Formula  System  Method  Remark  Result
interstitial O near the interface of amorphous HfO2 on amorphous InGa3Zn2O8  0.1 Å into the amorphous HfO2 from interface 2, bonded to 1 Hf + 2 O at charge +2, bonded to 2 Hf + 1 In at charge -2  TASK  one site in one model; a metastable level in HSE06; the glass itself may hold the carrier; not converged with the cell's size; the same calculation in HSE06 missed its lab check  transition level above valence band of amorphous InGa3Zn2O8 (-1/-2) 0.63 eV
O interstitial near the amorphous Al$_{2}$O$_{3}$/amorphous InGa$_{3}$Zn$_{2}$O$_{8}$ interface  distance to interface 2 = 6.9 Å, in a-InGa$_{3}$Zn$_{2}$O$_{8}$, CN(O) = 2 at q = +2, CN(Ga) = 1 and CN(In) = 2 at q = -2  DFT-r2SCAN  one site in one model; a metastable level in HSE06; includes a wider rearrangement of the stack; the defect moves or rebonds away from this site; not converged with the cell's size; its depth differs with its charge; the same calculation in HSE06 missed its lab check  transition level above valence band of amorphous InGa3Zn2O8 (0/-1) 0.70 eV; transition level above valence band of amorphous InGa3Zn2O8 (-1/-2) 0.61 eV